{"formula": "Ti5B8N", "sg": "R-3m", "xc": "DFT-r2SCAN", "density [g/cm³]": 4.65, "energy above competing phases [meV/atom]": 31, "cohesive energy [eV/atom]": 6.75, "states at Fermi level [per eV per atom]": 0.29}
{"formula": "magnesium chromium antimonide (MgCrSb)", "sg": "P4/nmm", "xc": "r2SCAN+rVV10", "density [g/cm³]": 5.26, "energy above competing phases [meV/atom]": 29, "cohesive energy [eV/atom]": 3.06, "states at Fermi level [per eV per atom]": 0.07}
{"formula": "CuGaSi2", "sg": "Cmmm", "xc": "DFT-r2SCAN", "density [g/cm³]": 4.56, "energy above competing phases [meV/atom]": 52, "cohesive energy [eV/atom]": 4.02, "states at Fermi level [per eV per atom]": 0.15}
{"formula": "gallium germanide (Ga5Ge3)", "sg": "Cmcm", "xc": "DFT-r2SCAN", "density [g/cm³]": 5.85, "energy above competing phases [meV/atom]": 150, "cohesive energy [eV/atom]": 3.08, "states at Fermi level [per eV per atom]": 0.29}
{"formula": "V2AuGe", "sg": "C2/c", "xc": "DFT-r2SCAN", "density [g/cm³]": 9.63, "energy above competing phases [meV/atom]": 265, "cohesive energy [eV/atom]": 4.22, "states at Fermi level [per eV per atom]": 0.47}
{"formula": "MgCdZn2O4", "sg": "I-42m", "xc": "DFT-r2SCAN", "density [g/cm³]": 5.38, "energy above competing phases [meV/atom]": 71, "cohesive energy [eV/atom]": 3.93}
{"formula": "scheelite-type barium molybdate", "sg": "I41/a", "lab value": "density 4.975 g/cm³ (scheelite)", "xc": "DFT-r2SCAN", "density [g/cm³]": 4.91, "energy above competing phases [meV/atom]": -116, "cohesive energy [eV/atom]": 5.93}
{"formula": "zinc aluminum tin oxide (ZnAl2SnO6)", "sg": "Cm", "xc": "r2SCAN+rVV10", "density [g/cm³]": 5.43, "energy above competing phases [meV/atom]": 59}